First-principles data

With PBE, we obtain for the monoclinic ScTaO₄(010) surface in C2/c (10.8 Å thick) a mean distance to the nearest neighbour of 1.934 Å, a distance between the film's outermost nuclei of 10.07 Å and a shortest distance between two atoms of 1.872 Å.
With LDA, we obtain for a sheet of Sn₂Ge₂H (outermost H replaced by F) a mean distance to the nearest neighbour of 2.268 Å, a height between the outermost atoms of 14.90 Å and a distance from a replaced site to the nearest atom of the rest of the film of 1.900 Å.
With PBE, we obtain for the tetragonal PdNiGe(100) surface in P4/nmm (7.3 Å thick) a mean distance to the nearest neighbour of 2.416 Å, a distance between the film's outermost nuclei of 5.566 Å and a shortest distance between two atoms of 2.361 Å.
With PBE, we obtain for the Ni3Sn-type Mg₀.₇₅Cd₀.₂₅(0001) surface (5.1 Å thick) a mean distance to the nearest neighbour of 3.141 Å, a distance between the film's outermost nuclei of 2.706 Å and a shortest distance between two atoms of 3.138 Å.
Calculations on the C40 NbSi₂(0001) surface (10.9 Å thick) with PBEsol yield a mean distance to the nearest neighbour of 2.573 Å, a distance between the film's outermost nuclei of 8.830 Å and a shortest distance between two atoms of 2.545 Å.
With PBE, we obtain for the trigonal ordered Mg₀.₂₅Zn₀.₇₅S₀.₅Se₀.₅(112̄0) surface in P3m1 (10.0 Å thick) a mean distance to the nearest neighbour of 2.383 Å, a distance between the film's outermost nuclei of 8.817 Å and a shortest distance between two atoms of 2.264 Å.
With r²SCAN, we obtain for the (010) surface of Ta2O5 in Cmmm (6.5 Å film) a mean distance to the nearest neighbour of 1.927 Å, a distance between the film's outermost nuclei of 4.527 Å and a shortest distance between two atoms of 1.881 Å.
Calculations on a sheet of PbBr2 in P63mc (3 layers) with rev-vdW-DF2 yield a mean distance to the nearest neighbour of 3.058 Å, a height between the outermost atoms of 16.07 Å and a mean spacing of the layers of 6.345 Å.
Calculations on the (001) surface of MnGe in P213 (6.9 Å film) with LDA yield a mean distance to the nearest neighbour of 2.369 Å, a distance between the film's outermost nuclei of 5.542 Å and a shortest distance between two atoms of 2.324 Å.
With r²SCAN, we obtain for the orthorhombic PtPdSi₂(010) surface in Pmc2₁ (18.0 Å thick) a mean distance to the nearest neighbour of 2.409 Å, a distance between the film's outermost nuclei of 16.85 Å and a shortest distance between two atoms of 2.377 Å.
With PBEsol, we obtain for the (11-20) surface of B2NP in P3m1 (10.1 Å film) a mean distance to the nearest neighbour of 1.634 Å, a distance between the film's outermost nuclei of 9.421 Å and a shortest distance between two atoms of 1.446 Å.
Calculations on a (101) film of Th2Al (about 9 Å thick, with Au for the outermost Al) with PBEsol yield a mean distance to the nearest neighbour of 2.988 Å, a height between the outermost atoms of 7.212 Å and a distance from a replaced site to the nearest atom of the rest of the film of 2.833 Å.